Computed values

r2SCAN run on cubic indium monophosphide [F-43m] finished: computed E_gap = 1.04 eV; vs experiment: band gap = 1.29 eV (zinc-blende)
rSCAN run on TiSnS2Se2 [P3m1] (remark: doubtful: the gap is so narrow that the bands may be inverted) finished: CBM effective mass = 0.77 m_0
PBE run on CdZn3S2Se2 [P3m1] (remark: doubtful) finished: low-frequency dielectric constant = 10.7
r2SCAN run on cubic caesium lead bromide [Pm-3m], -3% uniaxial strain along [110] finished: density = 4.647 g/cm^3, average nearest-neighbour interatomic distance = 3.181 Å, minimum first-shell distance around Br = 2.955 Å, longest center-to-vertex distance in the Br coordination polyhedron = 2.970 Å, avg. transverse strain ε_T = 1.134 %; vs experiment: unstrained CsPbBr3 (orthorhombic, Pnma): density = 4.86 g/cm³
r2SCAN run on TaCr5N6 [P-6m2], +3% biaxial strain in the (0001) plane finished: density of states within about 0.4 eV of the Fermi energy = 0.763 states/eV per atom
PBE run on CaTaNb2O6 [Cm], on the lattice of BaTaNb2O6 (remark: doubtful: a control may not isolate what it is meant to, or may not be quite as described) finished: density of states within about 0.2 eV of the Fermi energy = 0.303 states/eV per atom
GFN1-xTB (tight binding) run on Pb4SSe3 [Pmm2], started as Pmm2 finished: lowest zone-centre optic mode frequency (negative when imaginary) = 11.92 cm^-1
PBE+D3(BJ) run on wurtzite aluminum monophosphide [P63mc] finished: computed E_gap = 1.99 eV; vs experiment: AlP (F-43m): band gap = 2.42 eV (298 K)
PET-OMat-S (machine-learned potential) run on NbW2Mo [Pmmm] finished: Hill-averaged shear modulus G_H = 102.1 GPa, polycrystalline Young's modulus (Hill) = 270.2 GPa, Poisson's ratio (Voigt–Reuss–Hill average) = 0.323, aggregate compressional wave velocity V_P = 5.283 km s⁻¹, transverse sound velocity v_t of the polycrystalline aggregate = 2.703 km s⁻¹, Debye temperature from elastic wave velocities = 353.9 K
HSE06 run on Sr2TiRuO6 [P4/mmm], at 1.5 GPa finished: computed E_gap = 0.00 eV
MACE-MPA-0 (machine-learned potential) run on Sr2SI2 [Ibam] finished: mean atomic volume = 40.2 Å^3/atom
PBE run on Li4ZrS3O [Cmc21], -0.8% uniaxial strain along [100] finished: longest center-to-vertex distance in the O coordination polyhedron = 2.116 Å, avg. transverse strain ε_T = 0.203 %